DFT results

| formula | space group | case | functional | remark | result |
|---|---|---|---|---|---|
| bond-breaking step N₂O* → NO* + nitrogen adatom on molybdenum (110) with a preadsorbed CH₂CHCHCH₂ density of 1.8 nm⁻² | - | 1.12 nm² surface supercell | RPBE//rev-vdW-DF2 | the layer rearranges into a higher form than its reference, and a lower one may exist; an adsorbed state may be short-lived; it may split as it lands; the layer has a lower arrangement that the search missed | intrinsic activation energy of the surface step, from the adsorbed reactant 0.41 eV |
| S_Co defect 3.8 Å beneath the Co/Si-terminated (110) surface of CoSi₂ | - | - | r2SCAN+rVV10 on rescaled rev-vdW-DF2 geometries | the same calculation in rev-vdW-DF2 missed its lab check on pure metals | ΔE_subst with H₂S(g) → S + H₂(g) as the S source and ferromagnetic Co(s) as the Co sink 1.98 eV |
| interstitial-type Ga defect near the boundary of non-crystalline Al₂O₃ on non-crystalline InGaZn₄O₇ | - | 0.2 Å inward from interface 1 in amorphous Al₂O₃, bonded to 4 O at q = +3 and to 3 O + 2 Zn at q = +1 | HSE06 hybrid DFT | one site in one model; includes a wider rearrangement of the stack; the defect moves or rebonds away from this site; not converged with the cell's size; its depth differs with its charge; this method missed its lab check | spacing of the (q/q−1) and (q+1/q) charge transition levels, U_eff = ε(q/q−1) − ε(q+1/q), at q = +2 -0.99 eV |
| α-cristobalite SiO₂(101) surface with 4.9 single silanol groups per nm² | - | gain peak (mostly the umbrella of CH3 bonded to Si) in the infrared difference spectrum (after less before, reacting groups only, field normal to the surface, 20 cm-1 line width) of the step O-H* + SiMe3(NC4H8) → O-SiMe2(NC4H8)* + CH4, 1.6 nm² supercell | r2SCAN+rVV10 | not checked against measurements; the product may have lower forms | IR intensity gained per cell (single-line equivalent at equal height) 22 km/mol |
| SiO₂/Al₀.₂₅Ga₀.₇₅N system (polar Al₀.₂₅Ga₀.₇₅N orientations) | - | Al atom (bonded to 4 N at 1.89 to 1.92 Å; 5.6 Å from the defect's centre; 3.9 Å into the Al0.25Ga0.75N from the interface at the N face (000-1) of Al0.25Ga0.75N) at interstitial H (charge +1; 5.1 Å into the Al0.25Ga0.75N from the interface at the N face (000-1) of Al0.25Ga0.75N) in a stack | PBEsol ΔSCF on HSE06 geometries | atoms' shifts narrowly missed their lab check; one small model of the interface; the frozen core made Al's shifts 12% off in test molecules | core-hole relaxation part of the Al 2p chemical shift with respect to the mean line inside the defect-free Al₀.₂₅Ga₀.₇₅N 0.02 eV |
| 2H-WSe₂ (P63/mmc) containing 2.0×10²¹ cm⁻³ substitutional Cl_Se defects (6.25% of Se sites) | - | bulk layered structure, periodically repeated neutral impurities, r2SCAN+rVV10 lattice of the pure host, spin-orbit coupling not included | HSE06 on r2SCAN+rVV10 geometries | this method missed its lab check; the sampled k-points may miss some valleys | optical effective mass of the undoped host with the same number of electrons added in a jellium background 0.568 m_0; unscreened plasma frequency of the undoped host with the same number of electrons in a jellium background 2.21 eV |
| unmodified rhenium (0001) | - | ordered monolayer of the carboxylic acid C13H26O2 (R-COOH → RCOO* + ½ H2, R = dodecyl), areal density 4.36 nm⁻², 2-molecule supercell | BEEF-vdW on rev-vdW-DF2 geometries | this kind of calculation missed its lab check; such changes were mostly too negative | coating-induced work function change -1.60 eV |
| SiHCl₃ adsorbed on Si-terminated MnP-structured RhSi(011) (b < a < c) precovered with 12.6 Si nm⁻² | - | 1.58 nm² surface supercell | optB88-vdW//rev-vdW-DF2 | the same calculation in rev-vdW-DF2 missed its lab check on clean surfaces; the search may have missed a lower arrangement of the layer | binding energy to the surface (negative if bound) -0.54 eV |
| clean Si(111)-2×2 with adatoms | - | reaction H2S(g) → SH* + H* (dissociative adsorption; SH goes to the Si adatom and H to the Si rest atom) at an adatom and the nearest rest atom (bare Si and bare Si), 1.54 nm² cell | r2SCAN+rVV10 | - | zero-point vibrational energy (ZPVE) correction to the barrier height, measured from the adsorbed state -0.03 eV; ΔZPE of the transition state relative to the separated reactants 0.03 eV; change in the pre-reaction adsorption energy on including ZPE 0.06 eV; zero-point vibrational contribution to the energy of reaction, with the separated reactants as the zero of energy and the product as the final state 0.08 eV |
| rutile SnO₂ | - | silicon atom occupying a tin lattice site, charge-neutral | PBEsol (partly with r2SCAN force constants) + T-matrix | not checked against measurements | lowest resonance frequency in phonon scattering from the phase shifts, including broad resonances 4.2 THz |
| hydroxylated monoclinic ZrO2(-111), with 4.5 bridging OH per nm² | - | reaction O-Zr(C5H5)(NMe2)2* + O3 → O-Zr(C5H5)(NMe2)(NMeCH2-OOOH)* (oxidant's insertion; following O-H* + ZrCp(NMe2)3 → O-Zr(C5H5)(NMe2)2* + HNMe2; the grafted Zr is bonded to two O of the surface), 1.33 nm² cell | RPBE//r2SCAN+rVV10 | not checked against measurements; a barrierless path may exist; a lower path may exist; a spin crossing wasn't calculated; one determinant describes ozone poorly; other bonds change too | transition-state energy relative to the separated reactants 0.56 eV; reverse barrier height with respect to an intermediate 2.17 eV |
| 2H-MoTe2 | P63/mmc | Ag on Mo's site | HSE06 hybrid DFT | this charge state isn't settled | shortest Ag–Te separation, defect charge -2 2.65 Å; Ag off-site displacement, q = -2 0.69 Å; shortest Ag–Te separation, defect charge -4 2.64 Å; Ag off-site displacement, q = -4 0.63 Å |
| Al₀.₇₅Sc₀.₂₅N:Ca,O (layered hexagonal, planarity enforced, Ca = 2.08% of cations, O = 2.08% of anions) | - | zero pressure, one Al₃₅Sc₁₂CaN₄₇O SQS | DFT (PBEsol) | not checked against measurements | cell parameter a 3.413 Å; cell parameter c 4.258 Å |
| SiC | P63mc | recoiling Si atom, 4H polytype, on one of the polytype's inequivalent sites, bonded to 4 C, 192-atom cell at 0 K, kicked along [1 -0.61 -0.39 0.7], 33° from pointing at a bonded neighbour, on a line that passes 0.7 Å from the Si atom 3.0 Å ahead, one trajectory after a recoil of 81 eV | r2SCAN molecular dynamics | - | E_kin of the PKA at 415.01 fs 0.02 eV |
| elementary reaction SiH₃Cl* → SiH₂Cl* + H* on the Si-terminated (111) surface of C54-phase TiSi₂ at a preadsorbed I coverage of 5.9 nm⁻² | - | 1.36 nm² surface supercell | optB88-vdW//rev-vdW-DF2 | not checked against measurements; the surface itself rearranges; the layer has a lower arrangement that the search missed | ΔE of reaction with adsorbates at infinite separation 0.18 eV |
| amorphous InGaZnO_x (In/Ga/Zn molar ratio 5/1/6) | - | O atom (neighbours Zn at 1.83 Å (which has 3 O), Zn at 1.89 Å (4 O), Zn at 2.00 Å (4 O); 2.74 Å from the defect) at an O vacancy (charge +1; the missing O was bonded to 2 In and 2 Zn; nearest metals Zn at 2.1 Å, In at 2.1 Å, Zn at 2.2 Å, In at 2.3 Å and Ga at 3.7 Å) | r2SCAN meta-GGA | not checked against measurements; a learned potential made the glass; the structure isn't a minimum in HSE06; it may ionize in a larger cell; this form is never the stable one in HSE06 | isotropic component of the ¹⁷O hyperfine tensor -47.0 MHz; ¹⁷O hyperfine principal value (smallest in magnitude) -40.9 MHz; intermediate-magnitude principal value of the ¹⁷O hyperfine tensor -41.3 MHz; principal ¹⁷O HFCC (largest in magnitude) -58.9 MHz |
| Al(CH3CH(CH2)CH3)(Me-amd) adsorbed on Al/Cu-terminated η2-CuAl(001) (axes b < c < a) | - | Me-amd: N,N'-dimethylacetamidinate | r2SCAN+rVV10//rev-vdW-DF2 | the same calculation in rev-vdW-DF2 missed its lab check | energy of formation from Al(s), CH₄(g), NH₃(g) and H₂(g) 4.53 eV |
| amorphous-phase LaAlO₃ | - | one N2 molecule, solute at rest in its lowest-energy site in one amorphous cell, centred 2.5 Å from the nearest atom of the solute-free host, minimum solute–host separation r(N–O) = 2.54 Å | r2SCAN+rVV10 | a learned potential made the glass | net Bader charge on the molecule -0.10 e; intramolecular bond length 1.113 Å; maximum atomic displacement of the glass 0.28 Å; energy cost of deforming the glass 0.27 eV |
| m-HfO₂ | - | vacancy-tungsten pair (V_O–W_Hf), 3-fold Hf-coordinated O site, mean distance 2.08 Å, total magnetic moment 1 μB for q = +3 and 2 μB for q = +2 | r2SCAN + one-dimensional multiphonon theory with HSE06 coupling | the spin is unsure; the pair isn't bound at some charges; other routes probably dominate; such values missed their lab check badly, and real capture can be far faster | electron-capture cross section of the +3 charge state at 300 K, direct multiphonon process 1.5e-18 cm² |
| amorphous InGaZnO_x (In/Ga/Zn molar ratio 3/1/1) | - | O atom (bonded to 3 In and 1 Ga; 3.16 Å from the defect) at an O vacancy (charge 0; the missing O was bonded to 2 In and 2 Zn; nearest metals Zn at 1.4 Å, Zn at 1.5 Å, In at 2.4 Å, In at 2.6 Å and Zn at 3.6 Å) | r2SCAN meta-GGA | not checked against measurements; a learned potential made the glass; with the core hole its sign may differ | O 1s binding energy shift in the initial-state approximation, relative to the O mean in the pristine film -0.17 eV; O 1s binding energy shift without final-state effects, relative to the same atom in the absence of the defect 0.09 eV |
| individual Pt atom on the (100) surface of Pd | - | - | r2SCAN+rVV10 | this method missed its lab check on metal adatoms; the slab's magnetism may be an artefact | adatom adsorption energy, E_ads = E(slab+atom) − E(slab) − E(atom) -5.103 eV |
| Ni2Si | Pnma | Mg migration by the interstitial mechanism, axes b < a < c | RPBE on r2SCAN geometries | not checked against measurements; the whole cell distorts, so it may depend on the cell's size | migration barrier Em (∥ [010]) 1.23 eV; barrier to long-range 3D migration 1.65 eV; highest saddle-point energy along the Mg diffusion path relative to bulk Mg 4.65 eV |
| Ru diffusion along the coincidence interface of Cu(111) with bcc Ta(110) | - | matched at 14:10 surface cells, rotated by 10.2°, Ta strained by 3.1% and -2.7% | RPBE | the same calculation in r2SCAN missed its lab check; an idealized interface | E(substitutional Ru) − E(most stable Ru state there) 0.00 eV |
| Cu(111) (clean surface) | - | surface Cu atom (bonded to H and 9 Cu; level with the adsorbate-free surface's top heavy atom; one of 3 alike) beside the adsorbed product of the step NH3 → NH2* + H* (NH3 dissociates at a bond to H), surface coverage 1.14 nm⁻² | r2SCAN+rVV10 | the product may have lower forms | d(Cu–H) 1.74 Å; shortest Cu–Cu bond length 2.47 Å; max. Cu-Cu bond distance 2.57 Å |